DFT results

formula; symmetry; case; functional; remark; result
Ta3Mo3C4Si2; P-3m1; -; AM05; -; DOS within ~0.4 eV of EF 0.538 states/eV per atom
ZrAs2 (zirconium diarsenide); Pnma, No. 62; +4.5% (100) biaxial strain; GGA-PBE; -; "DOS within ~0.4 eV of EF 0.242 states/eV per atom; elastic strain energy 45.67 meV/atom; average of the two in-plane principal stresses (tension taken as positive) 7.682 GPa"
Sn3Ge2C9; R3m, No. 160; pressure: 0.5 GPa; vdW-DF2; -; DOS within ~0.4 eV of EF 0.122 states/eV per atom
Bi3Pt2P; P2_1, No. 4; -; GGA-PBE; -; DOS within ~0.4 eV of EF 0.349 states/eV per atom
Ti4SSe6Te; P3m1, No. 156; -; rev-vdW-DF2; -; DOS within ~0.4 eV of EF 0.361 states/eV per atom
VNbTaN3; P3m1, No. 156; pressure: 2 GPa; GGA-PBE; -; DOS within ~0.4 eV of EF 0.301 states/eV per atom
AlV4C3 MAX phase; -; +4.5% (0001) biaxial strain; PW91; -; DOS within ~0.4 eV of EF 0.577 states/eV per atom
ordered Hf0.375Zr0.625N; P-6m2, No. 187; P-6m2-ordered, unlike-pair fraction 12%; r²SCAN; -; "DOS within ~0.4 eV of EF 0.247 states/eV per atom; total energy minus that of the P-6m2 configuration in which 38% of pairs are unlike 1.674 meV/atom"
TiTaHf2O8; Pmm2, No. 25; -; r2SCAN+rVV10; doubtful; "DOS within ~0.4 eV of EF 0.171 states/eV per atom; spin polarization P close to the Fermi level 74.23 %"
Ti2ZrNbGe2Si6; C222; -; r²SCAN; -; DOS within ~0.4 eV of EF 0.279 states/eV per atom
Nb2Ti4CN5; P-3m1, No. 164; in the unit cell of Hf4Nb2CN5; GGA-PBEsol; -; DOS within ~0.4 eV of EF 0.417 states/eV per atom
W2NbHfO8; C2/m, No. 12; -; GGA-PBE; -; DOS within ~0.4 eV of EF 0.537 states/eV per atom